Task: estimate the PBE result for a (11-20) surface slab of tantalum(IV) carbide (≈8-Å-thick layer) (remark: doubtful).
Answer: density of states within about 0.2 eV of the Fermi level 0.367 states/eV per atom